Q: What does r2SCAN+rVV10 give for a rearranged model of F-containing a-Al<sub>2</sub>O<sub>3</sub> with HF adsorbed at an areal density of 3.6 nm⁻² (1.11 nm² slab cell) (remark: a rebuilt layer, which a real surface needn't reach; from a provisional projection; one patch of a glass that a learned potential made)?
A: The average ICOHP per intact back bond to F or O prior to modification, for surface Al subsequently coordinated by 2 added F is -5.34 eV and the mean back-bond ICOHP after the modification step for surface aluminum bearing 2 added F (intact bonds to fluorine and oxygen only) is -5.52 eV.

Q: What does r2SCAN+rVV10 give for fluorinated wurtzite-phase ZnO(10-10) in a rearranged configuration with surface fluorine, at an adsorbed HF loading of 1.5/nm² (1.34 nm² slab cell) (remark: a rebuilt layer, which a real surface needn't reach; from a provisional projection)?
A: The average ICOHP per intact back bond to F or O prior to modification, for surface Zn subsequently coordinated by 1 added F is -1.94 eV and the mean back-bond ICOHP after the modification step for surface zinc bearing 1 added F (intact bonds to fluorine and oxygen only) is -1.75 eV.